Simulation summary

Tb2Ru2O7 pyrochlore was studied in r2SCAN, where its mean Bader charge (Tb) equals 2.22 e, its mean Bader charge (Ru) equals 1.90 e and its mean Bader charge (O) equals -1.18 e. Within r2SCAN, Mo1 Na1 O4 Rb1 (P21/m) is found to have a mean Bader charge (Rb) of 0.89 e, a mean Bader charge (Na) of 0.90 e, a mean Bader charge (Mo) of 2.65 e and a mean Bader charge (O) of -1.11 e. Within r2SCAN+rVV10, C12H32Br2CoO10 (P-1) is found to have a mean Bader charge (Co) of 1.37 e, a mean Bader charge (H) of 0.19 e, a mean Bader charge (C) of 0.47 e, a mean Bader charge (O) of -1.18 e and a mean Bader charge (Br) of -0.71 e. Lu1 P1 Pt1 (P-6m2) was studied in r2SCAN, where its mean Bader charge (Lu) equals 1.85 e, its mean Bader charge (Pt) equals -1.18 e and its mean Bader charge (P) equals -0.67 e. Within r2SCAN+rVV10, Ba1 Ga1 Na1 Se3 (Pnma) is found to have a mean Bader charge (Na) of 0.86 e, a mean Bader charge (Ba) of 1.47 e, a mean Bader charge (Ga) of 1.05 e and a mean Bader charge (Se) of -1.12 e. Sr2Ir2Al (Immm) was studied in r2SCAN, where its mean Bader charge (Sr) equals 1.29 e, its mean Bader charge (Ir) equals -2.04 e and its mean Bader charge (Al) equals 1.51 e. Within r2SCAN+rVV10, CsRbK4Bi2 (P-6m2) is found to have a mean Bader charge (Cs) of 0.58 e, a mean Bader charge (Rb) of 0.66 e, a mean Bader charge (K) of 0.70 e and a mean Bader charge (Bi) of -2.02 e. Br2 F4 Na1 Sb1 (P42/m) was studied in r2SCAN, where its mean Bader charge (Na) equals 0.92 e, its mean Bader charge (Sb) equals 2.90 e, its mean Bader charge (Br) equals -0.43 e and its mean Bader charge (F) equals -0.74 e. Gd1 K1 Te6 Th1 (Amm2) was studied in r2SCAN+rVV10, where its mean Bader charge (K) equals 0.81 e, its mean Bader charge (Gd) equals 1.72 e, its mean Bader charge (Th) equals 2.00 e and its mean Bader charge (Te) equals -0.76 e. Within r2SCAN, Co5 Ga6 Ni1 (Cmmm) is found to have a mean Bader charge (Co) of -0.31 e, a mean Bader charge (Ni) of -0.38 e and a mean Bader charge (Ga) of 0.32 e. Within r2SCAN, Ba1 Ca2 N4 W1 (Pbca) is found to have a mean Bader charge (Ba) of 1.43 e, a mean Bader charge (Ca) of 1.50 e, a mean Bader charge (W) of 2.25 e and a mean Bader charge (N) of -1.67 e. alpha-Ge3N4 was studied in r2SCAN, where its mean Bader charge (Ge) equals 2.20 e and its mean Bader charge (N) equals -1.65 e.